At the DD-PBE0 on HSE06 geometries level, a vacancy of O next to a vacancy of Zn in wurtzite ZnO (space group P63mc) (charge +1, spin 1/2, about C1 symmetry, nucleus: O with 4 Zn at 1.95 to 1.98 Å, 3.02 Å from the atom with the most spin) shows an isotropic ¹⁷O hyperfine coupling a of -4.04 MHz, an axial ¹⁷O hyperfine coupling b (A∥ = a + 2b) of -6.37 MHz, a quadrupole coupling eQVzz/h of ¹⁷O of -0.66 MHz and a net spin on the atom (in its Voronoi cell) of 0.035 electrons.
At the HSE06 hybrid DFT level, interstitial Ta in rhombohedral Sb2Te3 (space group R-3m) (remark: an unsure finite-size correction; a lower state may be missing; spin-orbit coupling matters here, and is left out; less sure for a partly filled d or f shell; a charge may not be stable; this method missed its lab check) shows a transition level above valence band (+3/-1) of 0.27 eV and a transition level below conduction band (+3/-1) of 0.16 eV.
According to r2SCAN meta-GGA, oxygen interstitial (O_i) in a-InGaZnO4 quenched at a rate of 270 K/ps (charge -2, as an oxide ion, with O bonded to Zn at 1.95 Å, In at 2.05 Å, Ga at 2.08 Å, In at 2.21 Å) (remark: a learned potential made the glass) has a highest harmonic wavenumber of the defect's atoms, with the host held of 601 cm-1 and a Bader charge of that O of -1.28 e.
According to rev-vdW-DF2, the band of the antisymmetric Si-N stretch of NH bonded to two Si (one mode per cell) at the reacting site before the step N-H* + MoCl5 → N-MoCl4* + HCl on (0001) surface of β-Si3N4 bearing 6.0 NH2 and 6.0 NH per square nanometer (1.5 nm² cell) (remark: such values missed their lab check in r2SCAN+rVV10; less sure, as it couples to atoms that were held) has a harmonic wavenumber of 926 cm-1.
At the ωB97X-D3(BJ) level, gaseous Ir(CNMe) (name: (methyl isocyanide)iridium) shows a Hirshfeld charge on the Ir atom of -0.08 e, a Hirshfeld charge on the methyl isocyanide ligand of 0.08 e, a Hirshfeld spin population on the Ir atom of 1.02 and a Hirshfeld spin population on the methyl isocyanide ligand of -0.03.
According to scalar-relativistic r2SCAN, an isolated pair of neutral Hf and W atoms (lowest electronic state found, spin-unrestricted) has a net number of unpaired spins (0.4 Å apart) of 2, a net number of unpaired spins (0.45 Å apart) of 2, a net number of unpaired spins (0.6 Å apart) of 0.00, a net number of unpaired spins (0.7 Å apart) of 0.00, a net number of unpaired spins (0.8 Å apart) of 0.00 and a net number of unpaired spins (0.9 Å apart) of 0.00.
At the r2SCAN on HSE06 geometries level, the complex formed by a B atom occupying a C lattice site and a C vacancy in 4H-silicon carbide (4H polytype, charge 0, spin 1/2, on the quasi-cubic site of C and the quasi-cubic site of C, about C1 symmetry, nucleus: C with 4 Si at 1.85 to 1.89 Å, 1.85 Å from the atom with the most spin) (remark: in a test radical the isotropic part was over 25% off the all-electron value) shows an isotropic ¹³C hyperfine coupling a of 29.4 MHz and an axial ¹³C hyperfine coupling b (A∥ = a + 2b) of 3.63 MHz.
At the DD-PBE0 level, the Cl_O defect in a-In-Ga-O (In/Ga = 1/2) (mean over sites, Fermi level at the conduction band minimum, against ½Cl2 and ½O2) (remark: a learned potential made the glass; not checked against measurements; some of its traps are shallow in r2SCAN, and may ionise in a larger cell) shows a formation energy (charge -1) of 2.87 eV.
At the optB88-vdW on rev-vdW-DF2 geometries level, an ordered monolayer of the alkene C8H3F5 (Si-H* + R-CH=CH2 → Si-CH2CH2R*, R = pentafluorophenyl) on H-terminated Si(100)-(2×1) (one H per dimer atom) (3.38 molecules per nm², 2 per cell) (remark: this kind of calculation missed its lab check; such changes were mostly too negative) shows a change in work function on coating (the step in the vacuum level, with no band bending) of 0.89 eV.
At the DFT-LDA level, rock-salt GaN doped with 20.8 at.% Sc (cation basis) (stress-free, one quasi-random Ga38Sc10N48 cell) shows a lattice constant a of 4.242 Å.
According to B2GP-PLYP-D3(BJ)//ωB97X-D3(BJ), the O⁻ + CoF2⁺ ion-pair channel of gas-phase CoOF2 under electron impact (remark: not checked against measurements) has a thermochemical threshold energy at 0 K of 12.38 eV.
According to r2SCAN meta-GGA, non-polar orthorhombic (Pbcn) HfO2 with Al on 6.25% of the cation sites and compensating vacancies on 1.56% of the O sites (clamped to the polar phase's (111) plane at +3% biaxial strain, in its own lowest orientation, one quasi-random Hf30Al2O63 cell) (remark: not checked against measurements) has a shortest edge of the pseudocubic cell of 4.992 Å, a middle edge of the pseudocubic cell of 5.190 Å and a longest edge of the pseudocubic cell of 5.578 Å.